Calculated properties

DFT (r2SCAN) predicts that tetragonal ThPdAuSi2 [I-4m2] has a calculated band gap of 0.00 eV.

hybrid DFT (HSE06) gives Cd4Ta3SbO14 [R-3m] a calculated band gap of 3.62 eV.